## cinnabar-type HgTe, As_Te defect, 1 in 12
GGA-PBE results
substitutional energy: 0.90 eV

## HfNbTa4Si12 (I222)
GGA-PBEsol results
calculated electronic band gap: 0.00 eV

## LiAg3 (P63/mmc), V_Li^0 defect, under +3% of biaxial strain in the (0001) plane, 24-atom cell, Ag-rich
GGA-PBEsol results
defect formation enthalpy ΔHf: 1.16 eV

## CrSeTe (P3m1)
vdW-DF-cx results
remark: doubtful: it includes the strain energy of another functional's geometry
heat of formation: -0.28 eV atom⁻¹

## In3GaScAlN6 (Cm)
PET-OMAD-S (machine-learned potential) results
GH: 58.91 GPa
Young's modulus (Voigt–Reuss–Hill average): 156.1 GPa
maximum phonon frequency at Γ (simulation cell): 666.8 cm^-1
energy relative to the composition-weighted average of In3GaAl2N6 and In3GaSc2N6 in their Cm forms: -1.388 meV per atom

## Sn2GeSi (R3m)
GGA-PBEsol results
average DOS within approximately ±0.4 eV of the Fermi level: 0.194 states/eV per atom

## NiSePS2 (C2), isolated sheet, 1 layer
PBE+D3(BJ) results
workfunction: 5.04 eV

## γ-Ge3N4 (Fd-3m), In substituting for Ge (4-fold site), 1 in 12
GGA-PBE results
substitutional energy: 1.96 eV

## GdSc4In3O12 (P3m1)
B3LYP results
remark: doubtful: it includes the strain energy of another functional's geometry
energy relative to the composition-weighted average of GdScO3 and ScInO3 in their P-3m1 forms: 13.44 meV per atom

## pyrite-type PtBi2(001) slab (Pa-3), 3.4 Å film
GGA-PBE results
specific surface energy: 0.57 J m-2

## SnGe2C (R3m)
GGA-PBEsol results
a: 3.770 Å
unit-cell parameter c: 18.75 Å

## 2H delafossite AgAlO2, Cd_Al defect, 1 in 8
GGA-PBEsol results
cell spin magnetic moment: 0.996 μ_B
maximum spin magnetic moment on a single atom: 0.099 μ_B

## Be2MnCo(110) slab (Fm-3m), 5.6 Å film
optB88-vdW results
magnetic moment per atom: 0.86 μ_B/atom

## Nb4Ta2C3(110) slab (C2/m), 9.2 Å film
GGA-PBE results
specific surface energy: 3.17 J m-2

## ZnInAlO4(11-20) slab (R3m), 8.2 Å film
HSE03 results
ionization energy: 6.87 eV

## CoFe, (010) slab, about 10 Å thick ({110} on the underlying cubic axes), with W for the outermost Fe
GGA-PBE results
workfunction: 4.80 eV

## Ag6SbAsO8 (P23)
r²SCAN results
mass per unit volume: 6.731 g/cm^3
average nearest-neighbour interatomic distance: 2.009 Å
a: 6.212 Å
average distance d_avg from As to the 4 nearest atoms: 1.715 Å
average distance d_avg from Sb to the 4 nearest atoms: 1.899 Å

## Ga3AlN3As (P3m1)
LDA results
average DOS within approximately ±0.4 eV of the Fermi level: 0.138 states/eV per atom

## Ca3S2Se(11-20) slab (P-6m2), 10.0 Å film
r²SCAN results
specific surface energy: 0.87 J m-2

## Si3C2Sn (Cmc21)
LDA results
average DOS within approximately ±0.4 eV of the Fermi level: 0.221 states/eV per atom

## Sn2Ge3(100) slab (C2/m), 12.5 Å film, hydrogen-capped
GGA-PBE results
distance between the slab's top and bottom atomic planes, not counting H: 11.38 Å
shortest distance between non-H atoms: 2.474 Å

## hcp Cd (P63/mmc), Sn_Cd defect, under +2% of biaxial strain in the (0001) plane, 1 in 36
PET-OMat-S (machine-learned potential) results
substitutional energy: 0.28 eV

## InAl2N3 (Cm), V_In^0 defect (site 2 of 2), 36-atom cell, from the pure elements
vdW-DF-cx results
remark: doubtful: it includes the strain energy of another functional's geometry
defect formation enthalpy ΔHf: 6.14 eV

## HfSn2TeSe5, isolated sheet
GGA-PBEsol results
average nearest-neighbour interatomic distance: 2.689 Å
thickness between the outermost atoms: 3.434 Å
a: 3.757 Å
lattice parameter b: 20.26 Å
average distance d_avg from Se to the 3 nearest atoms: 2.701 Å
average distance d_avg from Te to the 3 nearest atoms: 2.928 Å

## ThPd4Al8 (I4/mmm), Zn_Pd defect, 25% Zn
LDA results
average DOS within approximately ±0.4 eV of the Fermi level: 0.324 states/eV per atom

## Re2Mo2S5Se3 (Pm)
PBE+D3(BJ) results
average distance d_avg from Mo to the 6 nearest atoms: 2.467 Å
average distance d_avg from Re to the 6 nearest atoms: 2.438 Å

## HfSnS2Se2 (P2/m), V_S^0 defect, under +0.5% of biaxial strain in the (100) plane, 24-atom cell
LDA results
average DOS within approximately ±0.4 eV of the Fermi level: 0.176 states/eV per atom

## CdTeMoO6 (P-421m), isolated sheet, 1 layer
LDA results
me*: 1.15 m0

## HfTiSi4(001) slab (C2/m), 21.7 Å film
GGA-PBE results
calculated electronic band gap: 0.00 eV

## Si4CGe3 (Cm)
LDA results
average DOS within approximately ±0.2 eV of the Fermi level: 0.090 states/eV per atom

## GaAlSb2 (P3m1), He_i^0 defect, 36-atom cell
r²SCAN results
greatest distance moved by any host atom: 0.038 Å

## GeSiO4 (I-4), In substituting for Si, 1 in 5
GGA-PBE results
a: 5.154 Å
unit-cell parameter c: 7.582 Å
mean dopant-site bond length (CN = 4): 2.042 Å
relative variation of the volume per atom: 5.557 %